When interstitial B near the interface of HfO2/SiO2 on Si(001) (model 2) (0.0 Å into the amorphous SiO2 from interface 3, the second interface of SiO2 with HfO2, bonded to 2 O at charge +3, bonded to 2 Hf + 1 O at charge -1, Fermi level at the VBM of Si, against α-rhombohedral B) is calculated with HISS (remark: one site in one model; includes a wider rearrangement of the stack; the defect moves or rebonds away from this site; not converged with the cell's size; its depth differs with its charge; not checked against measurements), the formation energy (charge +1) is -0.13 eV.
When one Ag adatom on graphene stretched biaxially by 3% is calculated with transition-state theory on PBEsol (remark: the same calculation in r2SCAN+rVV10 missed its lab check on barriers; the prefactor is assumed, and may be tenfold off; only a scale, as the barrier is under 3 kT), the rate per path of hopping in the easiest direction (25 °C) is 3.6e+12 s⁻¹, the rate per path of hopping in the easiest direction (100 °C) is 5e+12 s⁻¹, the rate per path of hopping in the easiest direction (250 °C) is 8e+12 s⁻¹ and the rate per path of hopping in the easiest direction (400 °C) is 1.1e+13 s⁻¹.
We ran HSE06 on r2SCAN+rVV10 geometries on an antiparallel ZnBr2 bilayer built from CdI2-type layers, AbC AcB stacked (anion positions in capital letters, lowest atomic plane first) (remark: not checked against measurements) and found that its theoretical band gap is 4.70 eV.
When a Si atom (bonded to 3 C and N) of intact adsorbed SiMe3(NMe2) on clean β-Si3N4(10-10) surface (surface concentration Γ = 0.76 nm⁻²) is calculated with r2SCAN on r2SCAN+rVV10 geometries (remark: a bond of the surface opens), the Bader charge of Si (ground state) is 2.81 e, the Bader charge of Si (with the core hole, counting its charge) is 1.93 e and the adsorbate's gain of Bader electrons with the core hole (which overstates the charge transfer) is 0.12.
When the second transition state in the aqueous cleavage of the Si-Si bond of SiH2F-SiH3 (a cluster model of silicon) by OH⁻ with N(CH3)4⁺ (3 further explicit waters, etchant at 1 mol/L, its parts already together, associative path; at this point: Si-Si breaks and H transfer) is calculated with B3LYP-D4/C-PCM, the Si-Si distance (bond to the leaving group) is 3.399 Å and the magnitude of the imaginary frequency is 78 cm-1.
We ran r2SCAN meta-GGA on the N–vacancy complex (N_O–Va_O) in hexagonal La2O3 (#164) (charge 0, at a 4-fold site of O and a 6-fold site of O, Cs symmetry, local vibrational mode: the only one) (remark: may lie within the host's longitudinal optical band) and found that its share of the mode's kinetic energy (on the defect's N) is 0.61 and its angle of the motion from the c axis (for the defect's N) is 89 degrees.
We ran r2SCAN+rVV10 on a lone Cu adatom on stepped Zr(0001) at the B step (triangular microfacet) (remark: the slab's magnetism may be an artefact) and found that its energy at the step's foot relative to the terrace is -0.531 eV.
We ran r2SCAN ΔSCF on r2SCAN+rVV10 geometries on a Cl atom (bonded to Ge, and to Ir of the surface) of intact adsorbed GeCl4 on Ir(111), with a quarter layer of O in fcc hollows (2×2) (coverage 0.98 per nm²) (remark: its lab check passed, but had no case like this; at best metastable, as a reacted form is lower) and found that its core-level Cl 2p3/2 binding energy (from the Fermi level, calibrated to one measured line) is 198.26 eV.